{"formula": "SrVHO2", "sg": "P4/mmm", "xc": "r²SCAN", "maximum phonon wavenumber [cm-1]": 1810, "maximum ω_LO(Γ) [cm-1]": 1624, "phonon band centre [cm-1]": 455, "first-moment Debye temperature [K]": 873, "maximum phonon gap [cm-1]": 583, "vibrational zero-point energy [meV/atom]": 84.6}
{"formula": "PtTiO₄", "sg": "I4₁md, #109", "xc": "r²SCAN", "maximum phonon wavenumber [cm-1]": 780, "maximum ω_LO(Γ) [cm-1]": 779, "phonon band centre [cm-1]": 399, "first-moment Debye temperature [K]": 766, "maximum phonon gap [cm-1]": 85, "vibrational zero-point energy [meV/atom]": 74.3}
{"formula": "lanthanum oxyhydride", "sg": "P4/nmm, #129", "xc": "r²SCAN", "maximum phonon wavenumber [cm-1]": 1076, "maximum ω_LO(Γ) [cm-1]": 1071, "phonon band centre [cm-1]": 445, "first-moment Debye temperature [K]": 853, "maximum phonon gap [cm-1]": 223, "vibrational zero-point energy [meV/atom]": 82.7}
{"formula": "BaNp(PO₄)₂", "sg": "C2/c, #15", "xc": "r²SCAN", "maximum phonon wavenumber [cm-1]": 1133, "maximum ω_LO(Γ) [cm-1]": 1131, "phonon band centre [cm-1]": 453, "first-moment Debye temperature [K]": 868, "maximum phonon gap [cm-1]": 298, "vibrational zero-point energy [meV/atom]": 84.2}
{"formula": "CaIn₂F₈", "sg": "C2/m, #12", "xc": "r²SCAN", "maximum phonon wavenumber [cm-1]": 627, "maximum ω_LO(Γ) [cm-1]": 627, "phonon band centre [cm-1]": 261, "first-moment Debye temperature [K]": 500, "maximum phonon gap [cm-1]": 57, "vibrational zero-point energy [meV/atom]": 48.5}
{"formula": "NaCuPO4", "sg": "P212121", "xc": "r²SCAN", "maximum phonon wavenumber [cm-1]": 1135, "maximum ω_LO(Γ) [cm-1]": 1135, "phonon band centre [cm-1]": 431, "first-moment Debye temperature [K]": 827, "maximum phonon gap [cm-1]": 294, "vibrational zero-point energy [meV/atom]": 80.2}
{"formula": "ordered Sn₀.₅Ge₀.₂₅Si₀.₂₅", "sg": "I4̄2d, #122", "xc": "r²SCAN", "maximum phonon wavenumber [cm-1]": 345, "maximum ω_LO(Γ) [cm-1]": 345, "phonon band centre [cm-1]": 184, "first-moment Debye temperature [K]": 354, "maximum phonon gap [cm-1]": 89, "vibrational zero-point energy [meV/atom]": 34.3}
{"formula": "ZnNiAl₄O₈", "sg": "R3m, #160", "xc": "r2SCAN+U", "maximum phonon wavenumber [cm-1]": 818, "maximum ω_LO(Γ) [cm-1]": 815, "phonon band centre [cm-1]": 449, "first-moment Debye temperature [K]": 861, "maximum phonon gap [cm-1]": 0, "vibrational zero-point energy [meV/atom]": 83.5}
{"formula": "spinel CuFeCr₄S₈", "xc": "r²SCAN", "remark": "may be too low, without LO-TO splitting", "maximum phonon wavenumber [cm-1]": 386}
{"formula": "Pr₂SnS₅", "sg": "Pbam, #55", "xc": "r²SCAN", "remark": "may be too low, without LO-TO splitting", "maximum phonon wavenumber [cm-1]": 340}
{"formula": "MgW₄O₁₂", "sg": "P1, #1", "xc": "r2SCAN+U", "maximum phonon wavenumber [cm-1]": 972, "maximum ω_LO(Γ) [cm-1]": 972, "phonon band centre [cm-1]": 383, "first-moment Debye temperature [K]": 735, "maximum phonon gap [cm-1]": 61, "vibrational zero-point energy [meV/atom]": 71.2}
{"formula": "ordered ZnSe₀.₈S₀.₂", "sg": "R3m, #160", "xc": "r²SCAN", "maximum phonon wavenumber [cm-1]": 329, "maximum ω_LO(Γ) [cm-1]": 329, "phonon band centre [cm-1]": 165, "first-moment Debye temperature [K]": 317, "maximum phonon gap [cm-1]": 0, "vibrational zero-point energy [meV/atom]": 30.7}
{"formula": "cadmium oxide", "sg": "R3m, #160", "xc": "r²SCAN", "remark": "may be too low, without LO-TO splitting", "maximum phonon wavenumber [cm-1]": 475}
{"formula": "Cu₂HgSnS₄", "sg": "I4̄2m, #121", "xc": "r²SCAN", "remark": "may be too low, without LO-TO splitting", "maximum phonon wavenumber [cm-1]": 351}
{"formula": "Ag₇CuF₁₂", "sg": "R3̄, #148", "xc": "r²SCAN", "remark": "has imaginary modes; may be too low, without LO-TO splitting", "maximum phonon wavenumber [cm-1]": 439}
{"formula": "MnGa₂MoO₆", "sg": "C2/c, #15", "xc": "r2SCAN+U", "maximum phonon wavenumber [cm-1]": 788, "maximum ω_LO(Γ) [cm-1]": 779, "phonon band centre [cm-1]": 365, "first-moment Debye temperature [K]": 700, "maximum phonon gap [cm-1]": 8, "vibrational zero-point energy [meV/atom]": 67.8}